Calculated properties

The band of the Si-Si stretch of SiH2 bonded to Cl and Si (mixed with the motion of the slab's own bonds; one mode per cell) at the reacting site after the step SiH2Cl2(g) → SiH2Cl* + Cl* (at an adatom and the nearest rest atom (bare Si and bare Si)) on clean Si(111)-2×2 with adatoms (computational cell 1.5 nm² in area) was studied in PBEsol (remark: the product may have lower forms), where its harmonic wavenumber equals 435 cm-1. Within HSE06 at r2SCAN's lattice, B at an interstitial site in monoclinic HfO₂ (No. 14) (charge +3, C1 symmetry, local vibrational mode: the highest of 3) (remark: its lab check passed, but had no case like this; the structure may be metastable in r2SCAN) is found to have a harmonic wavenumber of 1128 cm-1. The band of the bend of OH bonded to two Al (mixed with the Al-O stretch of OH bonded to two Al; the 5th highest in wavenumber of 5 such; 2 modes per cell) at the reacting site after the step O-H* + MoCl5 → O-MoCl4* + HCl on hydroxylated α-Al2O3(0001), with 15.3 bridging OH per nm² (1.4 nm² cell) was studied in rev-vdW-DF2 (remark: such values missed their lab check in r2SCAN+rVV10; the product may have lower forms; less sure, as it couples to atoms that were held), where its harmonic wavenumber (intensity-weighted mean) equals 708 cm-1. O at an interstitial site paired with O at an interstitial site in 4H-SiC (4H polytype, charge 0, Cs symmetry, local vibrational mode: the 3rd highest of 4, mostly of atoms other than the defect's O and O) was studied in r2SCAN (remark: may lie within the host's longitudinal optical band), where its harmonic wavenumber equals 995 cm-1 and its harmonic wavenumber (¹³C in place of ¹²C at a C 1.39 Å from the defect's O) equals 967 cm-1. Si on Y's site in cubic Y2O3 (Ia-3) (charge +1, C2 symmetry, local vibrational mode: the highest of 4) was studied in HSE06 at r2SCAN's lattice (remark: its lab check passed, but had no case like this), where its harmonic wavenumber equals 791 cm-1. Within PBEsol at r2SCAN's lattice, Ta incorporated on the Hf sublattice paired with H at an interstitial site in ordered Hf₀.₅Zr₀.₅O₂ (No. 7) (polar orthorhombic phase, Hf and Zr in alternate (001) planes, charge -2, C1 symmetry, local vibrational mode: the 2nd highest of 3) is found to have a harmonic wavenumber of 1300 cm-1. Within PBEsol, the band of the antisymmetric C-H stretch of CH3 bonded to O (16 modes per cell) on (101) surface of α-cristobalite SiO₂ with 4.9 OCH₃ groups per nm² (computational cell 1.6 nm² in area) (remark: such values missed their lab check in r2SCAN+rVV10) is found to have a harmonic wavenumber (intensity-weighted mean) of 3007 cm-1. A loss peak (mostly the Ge-H stretch of GeH bonded to three Ge) in the infrared difference spectrum (after less before, reacting groups only, field normal to the surface, 20 cm-1 line width) of the step O-H* + Hf(NMe2)4 → O-Hf(NMe2)3* + HNMe2 on Ge(100)-2×1 saturated with one OH and one H per dimer (OH groups aligned on one side of the row) (computational cell 1.3 nm² in area) was studied in r2SCAN+rVV10 (remark: the product may have lower forms), where its harmonic wavenumber equals 2067 cm-1. Within r2SCAN, Be on Ga's site next to C on O's site in β-Ga2O3 (C2/m) (charge +3, at a 6-fold site of Ga and a 4-fold site of O, C1 but nearly Cs symmetry, local vibrational mode: the highest of 3, an asymmetric O-C-O stretch) (remark: its lab check passed, but had no case like this) is found to have a harmonic wavenumber of 1355 cm-1 and a harmonic wavenumber (¹³C in place of ¹²C at the defect's C) of 1319 cm-1. The band of the Al-N stretch of NH2 bonded to Al (mixed with the rock of NH2 bonded to Al; motion of the slab's own bonds; the higher in wavenumber of 2 such; one mode per cell) at the reacting site before the step N-H* + Hf(NMe2)4 → N-Hf(NMe2)3* + HNMe2 on AlN(101̄0) slab with a single H adsorbed on every top-layer N and a single NH₂ on every top-layer Al (computational cell 0.9 nm² in area) was studied in r2SCAN+rVV10, where its harmonic wavenumber equals 751 cm-1. Within r2SCAN+rVV10, the band of the less bonded N-H stretch of hydrogen-bonded NH2 bonded to Mo and Si (one mode per cell) at the reacting site after the step Mo(CO)6 → Mo(CO)5* + CO on β-Si₃N₄(0001) (NH₂: 6.0 nm⁻², NH: 6.0 nm⁻²) (computational cell 1.5 nm² in area) (remark: such values missed their lab check in r2SCAN+rVV10; the product may have lower forms) is found to have a harmonic wavenumber of 3442 cm-1 and a harmonic wavenumber with D in place of H of 2519 cm-1. The band of the symmetric Si-C stretch of CH3 bonded to Si (one mode per cell) at the reacting site after the step O-H* + SiMe3(NMe2) → O-SiMe3* + HNMe2 on hydroxylated monoclinic ZrO2(-111), with 4.5 bridging OH per nm² (1.3 nm² cell) was studied in rev-vdW-DF2 (remark: such values missed their lab check in r2SCAN+rVV10; the product may have lower forms), where its harmonic wavenumber equals 601 cm-1.